Calculated properties

Crystal  Functional  Shortest C–Mo bond length between adsorbate and surface [Å]  Shortest H–Mo bond length between adsorbate and surface [Å]  Shortest O–Mo bond length between adsorbate and surface [Å]  r(C–H) within the adsorbate [Å]  Largest C-C bond length inside the adsorbate [Å]  r(C–O) within the adsorbate [Å]
CHCHCHCCCHO adsorbed on Mo(110)  rev-vdW-DF2  2.10  2.01  2.16  1.16  1.44  1.41